First-principles data

tetragonal V3Se2 in I4/mmm, lattice fixed to that of V3Te2 / PBEsol+DMFT / largest long-lived d-shell local moment in the paramagnetic state 0.373 μ_B / maximum instantaneous local moment of a d shell 1.996 μ_B / mass enhancement factor 1.423
Ni3In2Sb in P6/mmm / PBEsol+DMFT / largest long-lived d-shell local moment in the paramagnetic state 0.073 μ_B / maximum instantaneous local moment of a d shell 0.972 μ_B / mass enhancement factor 1.264
rhombohedral Ti2SiO in R3m / PBEsol+DMFT / largest long-lived d-shell local moment in the paramagnetic state 0.205 μ_B / maximum instantaneous local moment of a d shell 1.595 μ_B / mass enhancement factor 1.227
PdAg in Pmmn / PBEsol+DMFT / largest long-lived d-shell local moment in the paramagnetic state 0.021 μ_B / maximum instantaneous local moment of a d shell 0.597 μ_B / mass enhancement factor 1.046
rhombohedral CrB3 in R-3m, lattice fixed to that of WB3 / PBEsol+DMFT / largest long-lived d-shell local moment in the paramagnetic state 0.360 μ_B / maximum instantaneous local moment of a d shell 2.000 μ_B
tetragonal Ti3Te2 in I4/mmm, lattice fixed to that of Hf3Te2 / PBEsol+DMFT / largest long-lived d-shell local moment in the paramagnetic state 0.341 μ_B / maximum instantaneous local moment of a d shell 1.701 μ_B / mass enhancement factor 1.308
TaNb3Se2 in P4mm / PBEsol+DMFT / largest long-lived d-shell local moment in the paramagnetic state 0.106 μ_B / maximum instantaneous local moment of a d shell 1.724 μ_B / mass enhancement factor 1.093
orthorhombic Mo3AlGa2Sb3 in Fmm2, -2.4% (100) biaxial strain, out-of-plane dimension fixed / PBEsol+DMFT / largest long-lived d-shell local moment in the paramagnetic state 0.051 μ_B / maximum instantaneous local moment of a d shell 1.707 μ_B / mass enhancement factor 1.081
tetragonal HfFeGa5 in P4/mmm / PBEsol+DMFT / largest long-lived d-shell local moment in the paramagnetic state 0.255 μ_B / maximum instantaneous local moment of a d shell 1.700 μ_B / mass enhancement factor 1.223
tetragonal HfRu2In in P4/mmm / PBEsol+DMFT / largest long-lived d-shell local moment in the paramagnetic state 0.085 μ_B / maximum instantaneous local moment of a d shell 1.452 μ_B / mass enhancement factor 1.131
cubic Sr2RuAlO6 in Fm-3m, +1.5% (001) biaxial strain, out-of-plane dimension fixed / PBEsol+DMFT (remark: not the ground state) / largest long-lived d-shell local moment in the paramagnetic state 2.308 μ_B / maximum instantaneous local moment of a d shell 2.632 μ_B
orthorhombic TaNiAl in Imma / PBEsol+DMFT / largest long-lived d-shell local moment in the paramagnetic state 0.087 μ_B / maximum instantaneous local moment of a d shell 1.039 μ_B / mass enhancement factor 1.133
Heusler-type Mn3Si, uniaxial strain ∥ [001]: -3.6% / PBEsol+DMFT / largest long-lived d-shell local moment in the paramagnetic state 2.133 μ_B / maximum instantaneous local moment of a d shell 2.642 μ_B
tetragonal LaFeGe in I4_1md / PBEsol+DMFT (remark: not the ground state) / largest long-lived d-shell local moment in the paramagnetic state 2.208 μ_B / maximum instantaneous local moment of a d shell 2.538 μ_B
VPtAl in F-43m / PBEsol+DMFT / largest long-lived d-shell local moment in the paramagnetic state 0.088 μ_B / maximum instantaneous local moment of a d shell 1.958 μ_B
CoPt8 in I4/mmm, +1.5% biaxial strain in the (001) plane / PBEsol+DMFT / largest long-lived d-shell local moment in the paramagnetic state 1.826 μ_B / maximum instantaneous local moment of a d shell 2.021 μ_B